clean GaAs(111)A-2×2, neutral S atom on As's site, 1.66 nm² cell by RPBE//r2SCAN+rVV10 (remark: r2SCAN+rVV10 missed its lab check; includes a rearrangement of the surface; may include the trapping of the dopant's carrier) → ΔE_seg(6→2, 4-fold site), negative = favourable -0.12 eV
clean (111)A surface of GaAs with 2×2 reconstruction, neutral Si atom on As's site, lateral cell area of 1.66 nm² by r2SCAN+rVV10 (remark: this method missed its lab check; a carrier lies partly on the slab's underside) → ΔE_seg(6→2, 4-fold site), negative = favourable -0.07 eV, segregation energy L6 → L2 (3-fold), negative = favourable 0.11 eV, segregation energy to the 4th atomic layer from the 6th (negative = energetically favored) -0.03 eV